Compound & System & Functional & Remark & Result \\
\hline
acid ionization [Sn(OH)$_4$(H$_2$O)$_2$](aq) ⇌ H⁺(aq) + [Sn(OH)$_5$(H$_2$O)]⁻(aq) & - & PBE0-D3(BJ)/SMD//B3LYP-D4 with 12 explicit outer waters & the same calculation in ωB97M-V/SMD missed its lab check; the method's mean absolute error on like measurements is 2.2 log units & ionisation constant pKa at 25 °C 5.5 \\
reaction 5 MoI4(g) + 38/3 SiH3Cl(g) → Mo5Si3(s) + 20/3 SiClI3(g) + 3 SiCl2(g) + 19 H2(g) & - & RPBE//rev-vdW-DF2 & this method missed its lab check, putting depositions too far uphill & electronic reaction energy ΔE$_r$ -5.03 eV; ΔG$_{rxn}$ (200 °C, each gas at 1 bar) -10.57 eV; ΔG$_{rxn}$ (300 °C, each gas at 1 bar) -11.57 eV; ΔG$_{rxn}$ (400 °C, each gas at 1 bar) -12.60 eV \\
pair of neutral S and Cl atoms in vacuum & lowest state found, referenced to the free atoms & scalar-relativistic LDA & not checked against measurements & V(r = 0.15 Å) 9728.6 eV; V(r = 0.2 Å) 5591.7 eV; V(r = 0.25 Å) 3520.1 eV; V(r = 0.3 Å) 2402.0 eV; V(r = 0.35 Å) 1739.8 eV; V(r = 0.4 Å) 1238.5 eV \\
Cl-passivated Si(100)-2×1 with each dimer atom bonded to one Cl & reaction Cl* + SiH4 → H* + SiH3Cl, supercell area 1.18 nm², p$_{gas}$ = 10 Pa & transition-state theory on HSE06-D3(BJ)//r2SCAN+rVV10 & r2SCAN+rVV10 missed its lab check on sticking probabilities & log10 of the net turnover frequency in s⁻¹ at 150 °C, neglecting competing reactions -15.2; log10 of the net turnover frequency in s⁻¹ at 250 °C, neglecting competing reactions -11.9; log10 of the net turnover frequency in s⁻¹ at 350 °C, neglecting competing reactions -9.7; log10 of the net turnover frequency in s⁻¹ at 450 °C, neglecting competing reactions -8.1 \\